Calculated properties

Ba2In2O5 (space group P2_1/c, #14) / MACE-MPA-0+D3(BJ) (machine-learned potential) / bulk modulus: 40 GPa
InAlSe2 (space group P-1) / r²SCAN / elastic Debye temperature: 163.2 K
Mg4SnGeO8 (space group F-43m, #216) / rigid-ion Morse (force field) / shear modulus (Hill average): 62.02 GPa / Young's modulus (Hill average): 163.8 GPa / highest zone-centre vibration of the computed cell: 868.0 cm⁻¹ / energy of mixing from Mg2GeO4 and Mg2SnO4 in the Fd-3m structure: 10.49 meV/atom / Poisson's ratio (Hill average): 0.321 / longitudinal speed of sound in a polycrystal: 7.242 km/s
Al3PAs2 (space group I4/mmm, #139) / r²SCAN / density: 4.149 g/cm³ / mean distance to the nearest neighbour: 2.548 Å / lattice constant a: 3.667 Å / lattice constant c: 15.58 Å / mean distance from the Al site to its 6 nearest neighbours: 2.595 Å
Sc2TiAlN (space group P4/mmm, #123) / LDA / formation energy: -1.22 eV per atom
Rb2NaGaI4 (space group P2/m, #10), lattice fixed to that of K2NaGaI4 / r2SCAN+SOC / calculated band gap: 3.22 eV
GeO2 (space group P-3m1, #164) / r2SCAN+D3(BJ) / lowest optical phonon at the zone centre (negative if imaginary): 431.1 cm⁻¹
IrRh3Cu (space group Cm, #8) / r2SCAN+D3(BJ) / volume: 13.3 Å³ per atom